1. Zn(SeCN)2 in P212121: DFT (r2SCAN) density 2.74 g/cm³, formation energy with respect to competing phases 374 meV per atom, E$_{coh}$ 4.35 eV per atom
2. bismuth selenoiodide in C2/m: r²SCAN, of the electrons alone optical anisotropy Δn 0.748, optical index n 2.828
3. BaSr$_{3}$Cu$_{8}$O$_{16}$ (barium strontium copper oxide) in P$\bar{4}$: DFT (r2SCAN) heat of formation -1.4 eV per atom
4. ordered Sn$_{0.5}$Ge$_{0.5}$F$_{2}$ in P2$_{1}$: optB86b-vdW average volume per atom 16 Å3/atom